With DFT-HSE06, we obtain for oxygen-site nitrogen paired with lanthanum-site aluminum in hexagonal La2O3 [P-3m1] (charge 0, spin 1/2, on the O site with 6 La at a mean 2.73 Å, about Cs symmetry, nucleus: La with 6 O at 2.36 to 2.85 Å and 1 N at 2.75 Å, 2.75 Å from the atom with the most spin, mean of 2 alike) (remark: this charge is never the stable one; the isotropic part lacks core polarization) an isotropic part of the ¹³⁹La hyperfine tensor of -16.1 MHz and a lanthanum-139 axial hyperfine parameter b (with A∥ = a + 2b) of -1.56 MHz.